Calculated properties

trigonal Ge5Si2C (P3m1) (+3% uniaxial strain along [11-20]) was studied in MACE-MPA-0 (machine-learned potential), where its volume equals 20.1 Å³/atom.
trigonal InAl2As3 (P3m1) was studied in PBE+D3(BJ), where its calculated smallest direct gap equals 0.870 eV.
In2AlP2As (P3m1) was studied in PBEsol, where its mean electron mass equals 0.07 m_e.
Within PBE, trigonal K2Mg2PSb (P3m1) (remark: without LO-TO splitting) is found to have a top optical phonon of 305 cm-1.
Within LDA, rhombohedral ReSSe (R3m) is found to have a volume of 17.7 Å³/atom.
tetragonal NbAs (I4_1md) (+1% biaxial strain in the (110) plane) was studied in PBEsol, where its strain normal to the (110) plane equals -0.396 %.
Within PBE, monoclinic Ti2CuAl3 (Cm) (+1.5% biaxial strain in the (010) plane) is found to have a volume of 15.6 Å³/atom.
Within PBE, hexagonal V2FeZn3 (P6_3/mmc) is found to have an energy of formation of 0.13 eV/atom.